Computed values

RPBE on rescaled r²SCAN geometries (VASP) predicts that substitutional Ag solute on the Au site at a coherent (111) twin boundary in cubic Au (#225) (remark: not checked against measurements) has a segregation energy at the site closest to the fault plane (negative = bound) of -0.001 eV and an E_seg at the most stable site near the fault, negative for binding of -0.001 eV.
DFT (r2SCAN) predicts that a Zn atom (bonded to 4 O; 3.52 Å from the defect) at interstitial H (charge -1; as a hydroxyl; nearest metals Zn at 2.5 Å, Zn at 2.6 Å, Ga at 2.9 Å, In at 3.4 Å and Ga at 3.5 Å) in amorphous In-Ga-Zn-O (In:Ga:Zn = 1:1:2) (remark: such values missed their lab check; a learned potential made the glass; metals trap two of the electrons, and in HSE06 such forms are almost never as stable as charge +1) has a QCC C_Q for Zn-67 of -14.0 MHz and a quadrupolar asymmetry of 0.53.
DD-PBE0 on HSE06 geometries predicts that an Al_C center in diamond (C) (charge 0, spin 1/2, about C3v symmetry, nucleus: C with 3 C at 1.50 to 1.52 Å and 1 Al at 1.77 Å, 2.92 Å from the atom with the most spin, mean of 3 alike) has an isotropic HFCC for ¹³C of 2.63 MHz, a dipolar ¹³C hyperfine coupling constant T (A∥ = a_iso + 2T) of 4.52 MHz and a Voronoi atomic spin population ρ of 0.032 electrons.
r²SCAN-D4//ωB97X-D3(BJ) predicts that the reaction ReO3(g) + e⁻ → ReO2⁻(g) + O(g) (remark: not checked against measurements) has an E_th (thermochemical, 0 K) of 4.54 eV.
transition-state theory on r²SCAN+rVV10 gives the reaction CoCp(CO)2 → C7H4CoO2* + H* (by C-H scission; CoCp(CO)2 = dicarbonyl(cyclopentadienyl)cobalt) at a full inhibitor layer of acetylacetone (enol) (bound by Hacac → C5H7O2* + ½ H2; 2.5 per nm²) on clean Ru(0001) surface (1.57 nm² cell, gas at 10 Pa) (remark: not checked against measurements; assumes that the H is carried off; the inhibitors move aside, over an unknown barrier; with estimated vibrations) a log10 of the site-normalised net rate (s⁻¹) at 150 °C, parallel reactions not considered of -3.1, a log10 of the site-normalised net rate (s⁻¹) at 250 °C, parallel reactions not considered of -2.8 and a log10 of the site-normalised net rate (s⁻¹) at 350 °C, parallel reactions not considered of -2.6.
HSE06 on r²SCAN geometries gives β-phase Ga2O3 (C2/m) doped on Ga sites to Al/(Al + Ga) = 2.5 at.% (9.5×10²⁰ Al atoms/cm³) (periodic array of neutral dopants, site beside 6 O, at the undoped r2SCAN lattice, site symmetry m, no spin-orbit coupling) (remark: not checked against measurements; another form is close in energy, and other methods may prefer it) a ΔE_VBM (doped minus undoped, host cores aligned) of 0.012 eV, a remaining spectral weight at the top of the valence band of 99 %, an Al character at the top of the valence band of 0.0 %, a ΔE_C on doping (host-core aligned) of 0.026 eV, a remaining spectral weight at the bottom of the conduction band of 100 % and a projection of the CBM state onto Al of 0.6 %.
r²SCAN+rVV10 predicts that a Cl atom (bonded to Zr) of intact adsorbed ZrCl4 on clean monoclinic HfO2(-111) slab (coverage 0.76 per nm²) (remark: partly dissociated, with a bond stretched by over 18%) has a Cl-Zr bond distance of 2.35 angstrom and a height h above the top non-H atom of the adsorbate-free slab of 3.5 angstrom.
ωB97M-V//ωB97X-D3(BJ) predicts that the gas-phase dissociative ionization e⁻ + ZnCl(OPh) → Zn(OPh)⁺ + Cl + 2 e⁻ (remark: not checked against measurements; a ground state's spin is unsure) has an E_th (thermochemical, 0 K) of 11.97 eV.
DD-r²SCAN predicts that the F_C-V_Si associate in 4H-SiC (on the hexagonal site of Si and the quasi-cubic site of C, net spin 1 μB at charge -2 and 0 μB at charge -3, in a metastable form at charge -3) has a configuration coordinate displacement ΔQ for the -2/-3 transition of 0.95 amu^½ Å and a maximum ionic displacement between the -2 and -3 charge states of 0.10 angstrom.
hybrid DFT (HSE06) gives a molecule of O2 occupying an interstice of a low-density amorphous InGaZnO4 network (mass density 5.53 g/cm³) (at a site beside a void where it rests at charge 0 as a triplet O2 molecule, with O bonded to no metal, and O bonded to no metal) (remark: a learned potential made the glass; not checked against measurements, and a related check on crystals missed; one site in one model; includes a lasting rearrangement of the glass) a (1−/0) acceptor level below the conduction band of 0.47 eV and a (2−/1−) double acceptor level below the conduction band of 0.65 eV.
CCSD(T)//PBE0-D3(BJ) gives the gas-phase reaction Ag(dmap) + H2O → Ag(OH) + Hdmap (dmap: 1-dimethylamino-2-propoxo) (remark: not checked against measurements) a ΔrH(298 K) of 45.9 kJ/mol.
PBE0-D3(BJ)//ωB97X-D3(BJ) gives the gas-phase dissociative electron attachment e⁻ + RuHF2 → RuHF⁻ + F (remark: not checked against measurements) an E_th (thermochemical, 0 K) of 3.00 eV.